Computed values

formula & space group & case & theory & volume [Å³/atom] \\
\hline
MnPdAl & P63/mmc & - & r2SCAN meta-GGA & 15 \\
BiCuInSe4 & C2/m & - & r²SCAN+rVV10 & 25 \\
HfFe3Ag2As4 & P21/m & - & r²SCAN+rVV10 & 17 \\
InWO3 & P-1 & spin-unpolarized & r2SCAN meta-GGA & 16 \\